Benchmark for ScBe13 (Fm-3c)

### Density
| source | value | notes |
|---|---|---|
| measured | 2.088 g/cm³ | X-ray density |
| r2SCAN | 2.13 g/cm³ | calculated |